Calculated properties

compound & space group & case & functional & remark & result \\
\hline
Pt$_{8}$Co & No. 139 & (110) surface plane, 3 Pt termination above CoPt$_{2}$ & r²SCAN & - & work function 5.6 eV \\
MnAl & Pmma & (001) surface, ending in Mn over 2 Al & r²SCAN & - & specific surface energy 1.6 J/m^2 \\
monoclinic HfO$_{2}$ & - & W$_\text{Hf}$–H$_\text{i}$ center & HSE & some electrons of W_Hf–H_i(-3) may be the host's own; shallow levels aren't counted & lowest charge at which the defect is stable -3 e \\
AlMnNi$_{2}$ & No. 225 & (111) surface plane, a half-occupied layer of Ni termination above Mn & r²SCAN & - & work function 4.2 eV \\